DFT results

With r²SCAN, we obtain for an O atom (neighbours Ga at 1.86 Å (which has 3 O), Ga at 1.87 Å (4 O), Ga at 2.06 Å (5 O); 2.69 Å from the defect) at an O vacancy with one H 3.6 Å away (charge 0; as H on metal; the missing O was bonded to 2 Ga and 1 Zn; the metals nearest to the vacant site are Ga at 1.6 Å, Ga at 1.8 Å, Zn at 2.1 Å, Ga at 3.2 Å and Ga at 3.3 Å) in amorphous Ga-Zn mixed oxide with a molar Ga-to-Zn ratio of 2:1 (remark: a learned potential made the glass; this form is never the stable one in HSE06) a net s spin on the atom (in its PAW sphere) of 0.006 electrons and a net p spin on the atom (in its PAW sphere) of 0.068 electrons. With LAK on r2SCAN geometries, we obtain for a Zn atom (neighbours O at 1.90, 1.96, 1.98 and 2.06 Å; nearest metal Zn at 3.00 Å; 2.45 Å from the defect) at an O vacancy with two H 3.8 and 4.0 Å away (charge +1; as unbonded H and H on metal; the missing O was bonded to 3 Ga; the metals nearest to the vacant site are Ga at 1.7 Å, Ga at 2.1 Å, Ga at 2.5 Å, Ga at 3.0 Å and Ga at 3.4 Å) in amorphous Ga-Zn mixed oxide with a molar Ga-to-Zn ratio of 5:1 (remark: a learned potential made the glass; this form is never the stable one in HSE06) a net s spin on the atom (in its PAW sphere) of -0.004 electrons, a net p spin on the atom (in its PAW sphere) of -0.003 electrons and a net d spin on the atom (in its PAW sphere) of 0.005 electrons. With r²SCAN, we obtain for an H atom (neighbours Ga at 1.55 Å (which has 3 O); nearest O at 2.48 and 2.49 Å) at an O vacancy with one H 3.9 Å away (charge 0; as H on metal; the missing O was bonded to 2 Ga and 1 Zn; the metals nearest to the vacant site are Zn at 1.4 Å, Ga at 1.9 Å, Ga at 2.3 Å, Zn at 3.1 Å and Zn at 3.7 Å) in amorphous oxide with a metal composition of In:Ga:Zn = 1:3:2 (remark: a learned potential made the glass; this form is never the stable one in HSE06) a net s spin on the atom (in its PAW sphere) of 0.000 electrons. Calculations on a Zn atom (neighbours O at 1.88, 1.93 and 1.98 Å; nearest metal Ga at 2.66 Å; 4.66 Å from the defect) with the most spin in its sphere at an O vacancy holding one H (charge 0; as H on metal; the missing O was bonded to 2 Ga and 1 Zn; nearest metals Ga at 1.7 Å, Zn at 2.0 Å, Ga at 2.3 Å, Zn at 3.2 Å and Ga at 3.3 Å) in amorphous oxide with a metal composition of In:Ga:Zn = 1:3:6 with LAK on r2SCAN geometries (remark: a learned potential made the glass; this form is never the stable one in HSE06) yield a net s spin on the atom (in its PAW sphere) of 0.072 electrons, a net p spin on the atom (in its PAW sphere) of 0.080 electrons and a net d spin on the atom (in its PAW sphere) of 0.000 electrons. With HSE06 on r2SCAN geometries, we obtain for an O atom (neighbours Ga at 1.84 Å (which has 4 O), Ga at 1.93 Å (5 O), Ga at 1.96 Å (3 O); 3.06 Å from the defect) at an O vacancy with one H 3.7 Å away (charge 0; as H on metal; the missing O was bonded to 3 Ga; the metals nearest to the vacant site are Ga at 1.8 Å, Ga at 1.9 Å, In at 2.7 Å, Ga at 2.9 Å and Ga at 3.8 Å) in amorphous In-Ga mixed oxide with a molar In-to-Ga ratio of 1:2 (remark: a learned potential made the glass; this form is never the stable one in HSE06) a net s spin on the atom (in its PAW sphere) of 0.008 electrons and a net p spin on the atom (in its PAW sphere) of 0.042 electrons. Calculations on an In atom (neighbours O at 2.07, 2.14 and 2.14 Å; nearest metal In at 3.11 Å; 2.99 Å from the defect) with the most spin in its sphere at an O vacancy holding one H (charge 0; as H on metal; the missing O was bonded to 2 In and 1 Ga; nearest metals Ga at 1.8 Å, In at 2.3 Å, Zn at 2.9 Å, In at 3.0 Å and Ga at 3.1 Å) in underdense amorphous InGaZnO4 of density 4.75 g/cm³ with HSE06 on r2SCAN geometries (remark: a learned potential made the glass; this form is never the stable one in HSE06) yield a net s spin on the atom (in its PAW sphere) of 0.263 electrons, a net p spin on the atom (in its PAW sphere) of 0.086 electrons and a net d spin on the atom (in its PAW sphere) of 0.004 electrons. With r²SCAN, we obtain for a Zn atom (neighbours O at 1.86, 1.88 and 1.94 Å; nearest metal In at 2.97 Å; 4.1 Å from the defect) at an O vacancy holding one H (charge 0; as H on metal; the missing O was bonded to 1 In, 1 Ga and 1 Zn; nearest metals Ga at 2.0 Å, In at 2.1 Å, Zn at 2.5 Å, Zn at 3.3 Å and Zn at 3.7 Å) in amorphous oxide with a metal composition of In:Ga:Zn = 5:1:6 (remark: a learned potential made the glass; it may ionize in a larger cell; this form is never the stable one in HSE06) a net s spin on the atom (in its PAW sphere) of 0.003 electrons, a net p spin on the atom (in its PAW sphere) of 0.015 electrons and a net d spin on the atom (in its PAW sphere) of 0.017 electrons. With r²SCAN, we obtain for a Ga atom (neighbours O at 1.83, 1.85, 1.88 and 1.91 Å; nearest metal Zn at 3.17 Å; 4.55 Å from the defect) at an O vacancy holding one H (charge 0; as H on metal; the missing O was bonded to 2 Ga and 1 Zn; nearest metals Ga at 1.5 Å, Zn at 2.0 Å, In at 3.0 Å, Zn at 3.2 Å and Zn at 3.3 Å) in amorphous oxide with a metal composition of In:Ga:Zn = 1:1:2 (remark: a learned potential made the glass; this form is never the stable one in HSE06) a net s spin on the atom (in its PAW sphere) of 0.006 electrons, a net p spin on the atom (in its PAW sphere) of 0.005 electrons and a net d spin on the atom (in its PAW sphere) of 0.001 electrons. Calculations on a Zn atom (neighbours O at 1.90, 1.98 and 2.03 Å; H at 1.67 Å; nearest metal Ga at 2.98 Å; 1.67 Å from the defect) at an O vacancy holding one H (charge 0; as H on metal; the missing O was bonded to 1 Ga and 3 Zn; nearest metals Zn at 1.8 Å, Zn at 1.9 Å, Ga at 1.9 Å, Ga at 2.9 Å and Zn at 3.0 Å) in amorphous Ga-Zn mixed oxide with a molar Ga-to-Zn ratio of 1:1 with r²SCAN (remark: a learned potential made the glass; it may ionize in a larger cell; this form is never the stable one in HSE06) yield a net s spin on the atom (in its PAW sphere) of 0.002 electrons, a net p spin on the atom (in its PAW sphere) of 0.008 electrons and a net d spin on the atom (in its PAW sphere) of 0.011 electrons. With LAK on r2SCAN geometries, we obtain for an In atom (neighbours O at 2.08, 2.10, 2.10, 2.20, 2.25 and 2.26 Å; nearest metal Ga at 2.99 Å; 6.74 Å from the defect) at an O vacancy holding one H (charge 0; as H on metal; the missing O was bonded to 1 In, 2 Ga and 1 Zn; nearest metals Ga at 1.8 Å, Ga at 2.2 Å, In at 2.4 Å, Zn at 2.9 Å and Ga at 3.6 Å) in amorphous oxide with a metal composition of In:Ga:Zn = 2:3:1 (remark: a learned potential made the glass; it may ionize in a larger cell; this form is never the stable one in HSE06) a net s spin on the atom (in its PAW sphere) of 0.005 electrons, a net p spin on the atom (in its PAW sphere) of 0.001 electrons and a net d spin on the atom (in its PAW sphere) of 0.001 electrons.